Computed values

At the r²SCAN level, NaCl-type YbP shows a ρ of 7.69 g/cm³, an energy relative to competing phases of -54 meV per atom, a cohesive energy of the solid of 4.17 eV atom⁻¹ and an electronic DOS g(EF) of 2.11 per eV per atom. Measurements on it find a density of 7720 kg/m³ (NaCl structure, single crystal, X-ray lattice constants).
At the HSE06 level, Cu₂HgSiSeS₃ (Cm, #8) shows an E_form of -0.5 eV atom⁻¹.